Simulation summary

löllingite (As<sub>2</sub>Fe) | HSE06 | E<sub>f</sub>: -0.02 eV per atom; vs observed: formation enthalpy = -44 kJ/mol (orthorhombic)
trigonal N<sub>4</sub>Ta<sub>2</sub>TiZr (space group P3m1) | PET-OMAD-S (machine-learned potential) | E<sub>f</sub>: -1.61 eV per atom
tetragonal AuIrNiTa (space group I-4m2) | LDA (remark: doubtful: it includes the strain energy of another functional's geometry) | E<sub>f</sub>: -0.30 eV per atom
tetragonal Al<sub>2</sub>Ta<sub>2</sub>Ti (space group P4/mbm) | PBEsol | E<sub>f</sub>: -0.18 eV per atom